Formula & Symmetry & Case & Functional & Remark & Result \\
\hline
tetragonal Cr-Cu-Al compound CrCuAl & No. 129 & neutral antisite Cu on the Al sublattice, 24-atom cell, from the pure elements & r2SCAN+rVV10 & doubtful: the cells may be in different spin or electronic states, so their differences needn't come from the stated change & ΔEf -0.14 eV \\
CsCl-type TiRu & - & - & PBEsol+DMFT & - & max. long-lived d moment (PM state) 0.045 μ_B; instantaneous d-shell moment (maximum over sites) 1.556 μ_B \\
tetragonal LaIr2GeP & No. 129 & - & HSE06 & - & density of states N(E) averaged over approximately EF ± 0.2 eV 0.320 states/eV per atom \\
GaAl2As3 & P3m1 & (11-20) surface, 6.0 Å film & PBEsol+D3(BJ) & - & IP 5.30 eV \\
CsKMg2SbAs & Imm2 & - & AM05 & - & V/N 32.5 Å³/atom \\
Cd4SnS4Se & R3m & (11-20) surface, 3.9 Å film & HSE06 & - & CBM depth below vacuum 3.35 eV \\
monoclinic Y-Rh-Zn compound Y6RhZn5 & No. 12 & Ga substituting for Zn (next to 8 Y and 6 Zn), 1 in 15 & r2SCAN & - & substitution energy -0.63 eV \\
cubic RhCo3N (rhodium cobalt nitride) & No. 221 & C substituting for N, 1 in 8 & PBEsol & - & substitution energy 0.91 eV \\
tetragonal Ti-Pd-Ag compound Ti2Pd3Ag & No. 123 & (110) surface plane, 8.0 Å film & r2SCAN & - & density of states N(E) averaged over approximately EF ± 0.2 eV 1.180 states/eV per atom \\
monoclinic Ta2SnO6 (tantalum tin oxide) & No. 12 & (110) surface plane, 3.5 Å film & HSE06 & doubtful: the cell's symmetry or starting geometry may have kept it from a lower structure & computed band-gap energy 3.62 eV \\
rhombohedral Ru-Rh-Co-Al compound Ru2RhCoAl4 & No. 160 & (11-20) surface plane, 10.4 Å film & HSE06 & - & E_vac − EF 4.72 eV \\
CoCu4Al5 & C2/m & (100) surface, 15.0 Å film & HSE06 & - & computed band-gap energy 0.00 eV \\